platinum germanide Pt<sub>2</sub>Ge in No. 157, neutral Vac<sub>Ge</sub> (site 1 of 2), 27-atom simulation cell, Ge-rich chemical potentials; PBEsol; defect formation energy 2.68 eV
CsPbI<sub>2</sub>Br in No. 123; PBE+D3; calculated band gap 1.20 eV